First-principles data

Crystal & System & Theory & Remark & Result \\
\hline
the reaction Ru(CH2CHCH2)2(cod)* → Ru(cyclo[CCH2CH2CHCHCH2CH2CH])(CH2CHCH2)2* + H* on Ru(0001) precovered with 7.5 CO per nm² & 1.59 nm² cell, cod: 1,5-cyclooctadiene & harmonic transition-state theory on r2SCAN+rVV10//rev-vdW-DF2 & the same calculation in rev-vdW-DF2 missed its lab check on clean surfaces' barriers; the barrier may be too high, as the path starts above the reactants' lowest state; may be too fast, as any rise to the separated fragments isn't counted & log10 k_fwd (s⁻¹) at 200 °C -2.8; log10 k_fwd (s⁻¹) at 300 °C -0.1; log10 k_fwd (s⁻¹) at 400 °C 1.9 \\
cleavage of CH3N* into CH3* and N* on the Al/Cu-terminated (101) surface of θ-phase CuAl2 & - & r2SCAN+rVV10//rev-vdW-DF2 & the same calculation in rev-vdW-DF2 missed its lab check & intrinsic activation energy of the surface step, from the adsorbed reactant 2.05 eV \\